DFT results

- TaSiC2 in P-4m2: DFT (PBE) ρ_calc 7.723 g/cm³, mean nearest-neighbor separation 1.978 Å, a-axis lattice constant 3.231 Å, lattice constant c 4.799 Å, average of the 4 shortest interatomic distances from the Ta site 2.088 Å
- 4H-SiC, input structure in space group P63mc: r2SCAN meta-GGA ρ_calc 3.225 g/cm³, mean nearest-neighbor separation 1.884 Å, a-axis lattice constant 3.077 Å, lattice constant c 10.07 Å, minimum nearest-neighbour distance for Si 1.883 Å [experiment: density 3.21 g/cm³ (4H), a = 3.073, c = 10.115 Å (4H)]
- YScO3 in Pm-3m: DFT (PBE) ρ_calc 4.688 g/cm³, mean nearest-neighbor separation 2.170 Å, a-axis lattice constant 4.009 Å, average of the 6 shortest interatomic distances from the Sc site 2.004 Å [experiment: YScO3 (perovskite, Pnma): density 4.931 g/cm³ (from unit-cell volume)]
- HgZn3S4 in P3m1: DFT (PBEsol) ρ_calc 5.287 g/cm³, mean nearest-neighbor separation 2.340 Å, a-axis lattice constant 3.859 Å, lattice constant c 12.79 Å, average of the 4 shortest interatomic distances from the Hg site 2.498 Å
- nantokite (CuCl): PBE+D3(BJ) ρ_calc 4.283 g/cm³, mean nearest-neighbor separation 2.319 Å, a-axis lattice constant 5.355 Å, minimum nearest-neighbour distance for Cu 2.319 Å [experiment: density 4.14 g/cm³ (nantokite, measured specific gravity), a = 5.407 Å (zincblende, 298 K)]
- Nb2Al2CN3 in Cmmm: DFT (PBEsol) ρ_calc 6.144 g/cm³, mean nearest-neighbor separation 2.112 Å, a-axis lattice constant 6.012 Å, lattice parameter b 8.807 Å, lattice constant c 3.000 Å, average of the 6 shortest interatomic distances from the Al site 2.150 Å
- HfGeSiN4 in I212121: DFT (PBEsol) ρ_calc 7.235 g/cm³, mean nearest-neighbor separation 1.809 Å, a-axis lattice constant 6.001 Å, lattice parameter b 6.965 Å, lattice constant c 7.363 Å, average of the 4 shortest interatomic distances from the Hf site 2.102 Å
- Ta2W3CrC6 in Cm: DFT (PBEsol) ρ_calc 13.91 g/cm³, mean nearest-neighbor separation 2.161 Å, a-axis lattice constant 5.831 Å, lattice parameter b 5.622 Å, lattice constant c 7.696 Å, angle between the a and c axes of the conventional cell 100.9 degrees
- NaTaO3 in R3c: DFT (PBEsol) ρ_calc 7.039 g/cm³, mean nearest-neighbor separation 2.051 Å, a-axis lattice constant 5.500 Å, lattice constant c 13.61 Å, average of the 6 shortest interatomic distances from the Na site 2.561 Å [experiment: NaTaO3 (perovskite type, Pnma): density 7.119 g/cm³ (X-ray cell volume)]
- Zr6TiTe2 in P-62m: DFT-LDA ρ_calc 7.533 g/cm³, mean nearest-neighbor separation 2.817 Å, a-axis lattice constant 7.675 Å, lattice constant c 3.675 Å, average of the 6 shortest interatomic distances from the Ti site 2.644 Å
- AlP3N4 in Imm2: PBE+D3(BJ) ρ_calc 3.635 g/cm³, mean nearest-neighbor separation 1.735 Å, a-axis lattice constant 3.615 Å, lattice parameter b 10.55 Å, lattice constant c 4.212 Å, average of the 3 shortest interatomic distances from the P site 1.832 Å
- cubic perovskite BaTiO3, under biaxial strain of -1% in the (001) plane: DFT (PBE) ρ_calc 5.977 g/cm³, mean nearest-neighbor separation 2.169 Å, smallest first-neighbour distance of barium 2.823 Å, maximum first-shell bond length around barium 2.849 Å, strain along the (001) plane normal 0.757 % [experiment: unstrained BaTiO3 (cubic perovskite, Pm-3m): density 6 g/cm³ (approximate)]
- Zn3VN3 in P63/mmc: DFT (PBEsol) ρ_calc 5.830 g/cm³, mean nearest-neighbor separation 1.877 Å, a-axis lattice constant 6.515 Å, lattice constant c 4.480 Å, average of the 5 shortest interatomic distances from the Zn site 2.268 Å
- β-cristobalite-type GeO2 in I-42d: DFT (PBEsol) ρ_calc 3.594 g/cm³, mean nearest-neighbor separation 1.754 Å, a-axis lattice constant 5.078 Å, lattice constant c 7.498 Å, average of the 4 shortest interatomic distances from the Ge site 1.754 Å [experiment: GeO2 (amorphous): density 3.65 g/cm³ (293 K)]
- rock-salt ScN in Fm-3m, under biaxial strain of +1% in the (001) plane: DFT (PBE) ρ_calc 4.185 g/cm³, mean nearest-neighbor separation 2.247 Å, smallest first-neighbour distance of nitrogen 2.247 Å, maximum first-shell bond length around nitrogen 2.282 Å, strain along the (001) plane normal -0.536 % [experiment: unstrained ScN (B1, Fm-3m): density 4.21 g/cm³]
- InGa3Sb2As2 in Amm2: DFT-LDA ρ_calc 5.665 g/cm³, mean nearest-neighbor separation 2.529 Å, a-axis lattice constant 4.189 Å, lattice parameter b 8.426 Å, lattice constant c 11.91 Å, average of the 4 shortest interatomic distances from the Sb site 2.639 Å